NaYSi4 (I-4m2) | r²SCAN | formation energy per atom: -0.26 eV atom⁻¹
Ag2InGaTe2Se2 (#5) | r2SCAN+rVV10 | compression modulus: 50 GPa
Y3InC (#221) | r²SCAN | shear modulus of elasticity: 70 GPa | modulus of elasticity: 164 GPa
Sr3In3Ga2 (#63) | r²SCAN | average volume per atom: 28.9 A^3/atom
Ca2MgCu2 (#127) | r2SCAN+rVV10 | shear modulus of elasticity: 21 GPa | modulus of elasticity: 54 GPa
YS2 (P21/c) | DD-RSH-CAM with spin-orbit coupling | computed energy by which the lowest direct gap exceeds the band gap with the DD-RSH-CAM functional: 0.85 eV
Ba2Mg6Ge3 (#189) | r²SCAN | average volume per atom: 26.3 A^3/atom
LiGeSbTe3 (#156), (11-20) surface | r²SCAN | surface formation energy: 0.32 J/m2